RPBE gives the interface between bcc Mo(110) and B20-type PtAl(001) (stacking from bottom to top, 20:6 coincidence cell, strain ≤ 1%, close-packed rows rotated by 6° from one crystal to the next) (remark: the same calculation in r2SCAN missed its lab check; an idealized interface) a Mo/PtAl work of adhesion, Mo lower and PtAl upper of 2.47 J/m^2.
LAK on r²SCAN geometries gives an In atom (bonded to 5 O; to 6 O without the defect; 2.90 Å from the defect) at interstitial H (charge +1; as a hydroxyl; nearest metals Zn at 2.4 Å, In at 2.7 Å, In at 2.9 Å, Zn at 2.9 Å and In at 2.9 Å) in InGaZnO4 in the amorphous state (remark: such values missed their lab check, which had only other elements; a learned potential made the glass; includes a lasting rearrangement of the glass) a ¹¹⁵In quadrupolar coupling constant C_Q of 246 MHz.
r²SCAN+rVV10//rev-vdW-DF2 predicts that *CH3C(C)C(CH)(CH3)O → *CH3C(C)C(C)(CH3)O + *H over Ru(0001) (remark: not checked against measurements) has a ΔE_rxn (species adsorbed separately) of -0.47 eV.
ωB97M-V/SMD//B3LYP-D4 predicts that the aqueous cleavage of the Si-O bond of Si(CH3)2-O in the ring Si(CH3)2O(SiH2O)2 (a cluster model of a low-k organosilicate) by water (3 additional explicit water molecules, pure water, direct pathway without an adduct) (remark: this method missed its lab check) has an Eel(reactant complex) − Eel(separated reactants) of -23.3 kJ/mol, an electronic energy of the transition state relative to the separated reactants (Si-O forms, Si-O breaks and 4 H transfers) of 86.2 kJ/mol and a relative electronic energy of the product complex (separated reactants set to zero) of -31.5 kJ/mol.
DFT-HSE06 gives As on Si's site next to C on Si's site in diamond cubic Si (Fd-3m) (in its lowest form at each charge) (remark: the pair may not be bound) a (0/−) defect level above the top of the valence band of 0.89 eV, a pressure derivative of the (0/-1) level position above the valence-band maximum of -2 meV/GPa and a pressure coefficient of the (0/-1) transition level relative to the conduction band, as depth below the CBM of -16 meV/GPa.
PBE0-D3(BJ)//ωB97X-D3(BJ) predicts that the reactant complex of the gas-phase abstraction Rh(acac)3 + OH → Rh(CH3C(O)CHC(CH2)O)(acac)2 + H2O (doublet; acac: acetylacetonate) (remark: not checked against measurements) has a relative enthalpy at 298 K (vs. separated reactants) of -45.2 kJ/mol.
LAK on r²SCAN geometries predicts that an In atom (neighbours O at 2.07, 2.14, 2.15, 2.16 and 2.22 Å; nearest metal Ga at 2.93 Å; 5.01 Å from the defect) at an O vacancy (charge +1; the missing O was bonded to 3 In and 1 Zn; nearest metals In at 2.0 Å, Zn at 2.1 Å, In at 2.2 Å, In at 2.6 Å and Zn at 3.6 Å) in In-Ga-Zn oxide (amorphous, 2:1:2 metal atomic ratio) (remark: a learned potential made the glass; this form is never the stable one in HSE06) has a s-orbital spin population in the atom's PAW sphere of 0.002 electrons, a spin-up minus spin-down p occupancy of the atom's PAW sphere of 0.000 electrons and a d spin density integrated over the atom's PAW sphere of 0.000 electrons.
DFT (LDA) gives P42/nmc-phase HfO2 with 3.12% Sn cation substitution and uncompensated vacancies on 1.56% of the O sites (cell and ions relaxed to zero stress, single Hf31SnO63 SQS cell) (remark: not checked against measurements) a pseudocubic short-axis length of 5.008 Å, a second-longest pseudocubic lattice parameter of 5.008 Å and a long-axis lattice parameter of the pseudocubic cell of 5.109 Å.